First-principles data

- rhombohedral Cd₄TeS₃ [R3m, #160]: r2SCAN+rVV10 net magnetization 0.00 Bohr magnetons per atom
- BaSc4Fe2Sb2 [P4/mmm]: DFT-r2SCAN net magnetization 0.00 Bohr magnetons per atom